Computed values

At the transition-state theory on HSE06-D3(BJ)//r²SCAN+rVV10 with a CCSD(T) cluster correction level, the reaction AsH3(g) + Cl* → AsH2* + HCl(g) (exchange with a surface group; the two bonds swap partners) at a surface Si atom on Cl-covered Si(110) (1.25 nm² cell) (remark: not checked against measurements; includes the strain of a crowded layer) shows a log10 of the rate of crossing the barrier in s⁻¹ (from the gas at 1 Torr, per free site, 400 °C) of -22.4, a log10 of the rate of crossing the barrier in s⁻¹ (from the gas at 1 Torr, per free site, 600 °C) of -16.8, a log10 of the rate of crossing the barrier in s⁻¹ (from the gas at 1 Torr, per free site, 800 °C) of -13.3 and a log10 of the rate of crossing the barrier in s⁻¹ (from the gas at 1 Torr, per free site, 1000 °C) of -10.9.

According to transition-state theory on HSE06-D3(BJ)//r²SCAN+rVV10 with a CCSD(T) cluster correction, the etch step (*O)3SiF + CF2(g) → (*O)2SiF-CF2-*O (CF2 inserting into the Si-O back bond) on α-cristobalite SiO2(101) with a surface fluorine density of 4.9 nm⁻² (1.63 nm² cell) (remark: r2SCAN+rVV10 missed its lab check on barriers) has a log10 of the rate of crossing the barrier in s⁻¹ (from the gas at 1 Torr, per free site, 25 °C) of -12.4, a log10 of the rate of crossing the barrier in s⁻¹ (from the gas at 1 Torr, per free site, 250 °C) of -6.7, a log10 of the rate of crossing the barrier in s⁻¹ (from the gas at 1 Torr, per free site, 600 °C) of -3.4, a log10 of the rate constant of crossing the barrier in s⁻¹ (from the adsorbed state, 25 °C) of -5.0 and a log10 of the rate constant of crossing the barrier in s⁻¹ (from the adsorbed state, 250 °C) of 1.6.

According to transition-state theory on ωB97M-V//r²SCAN+rVV10, the reaction PH3(g) → PH2* + H* (dissociative adsorption; PH2 goes to the Si atom and H to the Ge atom) at the two atoms of one dimer (bare Si and bare Ge) on otherwise H-terminated Si(001)-(2×1) (2.36 nm² cell) (remark: r2SCAN+rVV10 missed its lab check on barriers) has a log10 of the rate of crossing the barrier in s⁻¹ (from the gas at 1 Torr, per free site, 400 °C) of 3.1, a log10 of the rate of crossing the barrier in s⁻¹ (from the gas at 1 Torr, per free site, 600 °C) of 3.0, a log10 of the rate of crossing the barrier in s⁻¹ (from the gas at 1 Torr, per free site, 800 °C) of 2.9, a log10 of the rate of crossing the barrier in s⁻¹ (from the gas at 1 Torr, per free site, 1000 °C) of 2.9, a log10 of the rate constant of crossing the barrier in s⁻¹ (from the adsorbed state, 400 °C) of 5.6 and a log10 of the rate constant of crossing the barrier in s⁻¹ (from the adsorbed state, 600 °C) of 7.2.

At the transition-state theory on HSE06-D3(BJ)//r²SCAN+rVV10 level, the reaction GeH3(g) + H* → GeH4(g) (abstraction by a radical) at a surface Ge atom on H-terminated Ge(111) (1.25 nm² cell) (remark: r2SCAN+rVV10 missed its lab check on barriers) shows a log10 of the rate of crossing the barrier in s⁻¹ (from the gas at 1 Torr, per free site, 300 °C) of 4.0, a log10 of the rate of crossing the barrier in s⁻¹ (from the gas at 1 Torr, per free site, 400 °C) of 4.1, a log10 of the rate of crossing the barrier in s⁻¹ (from the gas at 1 Torr, per free site, 500 °C) of 4.1, a log10 of the rate constant of crossing the barrier in s⁻¹ (from the adsorbed state, 300 °C) of 11.7, a log10 of the rate constant of crossing the barrier in s⁻¹ (from the adsorbed state, 400 °C) of 11.9 and a log10 of the rate constant of crossing the barrier in s⁻¹ (from the adsorbed state, 500 °C) of 12.1.